Computed values

Crystal; Symmetry; System; Functional; Remark; Surface energy σ [J m-2]
(221) Na2NiTiO4 surface; C2/c, no. 15; -; r²SCAN+U; -; 0.8
(001) Ba2TiNb2WO12 surface; P1, no. 1; -; r²SCAN+rVV10; -; 1.0
(10-12) MgBeMn2Ga4Mo3O16 surface; P3m1, no. 156; -; r²SCAN; may be polar; 1.4
Al2CN; Pm; (100) surface; r²SCAN; -; 0.3
(001) BaZn3GeN4 surface; Cm, no. 8; -; r²SCAN; -; 0.8
GaAlP2; I-42d; (110) surface; r²SCAN; -; 1.0
SrOs3RhB4; P2; (101) surface; r²SCAN; -; 1.9
(331) Ta2WTc surface; Fm-3m, no. 225; -; r²SCAN; -; 3.4